rhombohedral TaIrCoAl [R3m] was studied in PBEsol, where its formation energy equals -0.58 eV/atom.

cubic Hf2RuZn [Fm-3m] was studied in TM, where its formation energy equals -0.40 eV/atom.

cubic SnCuGe [F-43m] was studied in PET-OMat-S (machine-learned potential), where its shear modulus (Hill average) equals 15.72 GPa, its Young's modulus (Hill average) equals 44.07 GPa, its elastic constant C11 equals 112.0 GPa, its elastic constant C12 equals 56.40 GPa, its elastic constant C44 equals 10.53 GPa and its Poisson's ratio (Hill average) equals 0.402.

Within HSE06, hexagonal Hf6NiGa2 [P-62m] is found to have an elastic constant C33 of 222.5 GPa, an elastic constant C44 of 93.29 GPa, a Poisson's ratio (Hill average) of 0.243, a longitudinal speed of sound in a polycrystal of 4.416 km/s, a transverse speed of sound in a polycrystal of 2.572 km/s and an elastic Debye temperature of 316.0 K.

Experiment gives AgAlO2 (β, cristobalite type) a band gap of 2.83 eV. 2H delafossite AgAlO2 was studied in LDA, where its calculated band gap equals 1.51 eV.

orthorhombic Na2Li4AsSb [Pmm2] was studied in PBEsol, where its hole mass (harmonic mean over directions) equals 0.316 m_e.

Within PBEsol, rhombohedral VPdS2 [R-3m] is found to have a volume of 15.2 Å³/atom.

orthorhombic Ta2W2Ru [Fmmm] was studied in PBEsol, where its volume equals 16.0 Å³/atom.